Task: estimate the r²SCAN+rVV10 result for a surface Si atom (bonded to 3 Co and 2 Si, and to O of the adsorbate; 0.1 Å below the adsorbate-free surface's top heavy atom; one of 2 alike) beside intact adsorbed RuO4 on uncovered (111) face of CoSi<sub>2</sub> with a terminal silicon–cobalt–silicon trilayer (coverage 0.91 per nm²) (remark: partly dissociated, with a bond stretched by over 18%; may be in another magnetic state; at best metastable, as a reacted form is lower; a bond of the surface opens).
Answer: shortest bond length Si-Co 2.39 Å, longest bond length Si-Co 2.44 Å, shortest bond length Si-Si 2.47 Å, longest bond length Si-Si 2.48 Å and bond length Si-O (to the adsorbate) 1.63 Å